| compound | symmetry | system | theory | dNN(P) at the dislocation core, q = +1 [Å] | Löwdin charge on P at the dislocation core in charge state +1 [e] | distance of the lowest-energy site from the dislocation core centre, charge state +1 [Å] | excess Voronoi cell volume in the defect-free core at its preferred segregation site (charge state +1) [%] |
|---|---|---|---|---|---|---|---|
| SiC | P6_3mc | P_Si at the Si core of the vacancy-type Frank partial dislocation, 4H polytype, Burgers vector 1/4[0001], line along ⟨11-20⟩, fault plane (0001), lowest core structure found, one defect per 12.3 Å of line | r²SCAN | 1.81 | 0.93 | 2.7 | 15.4 |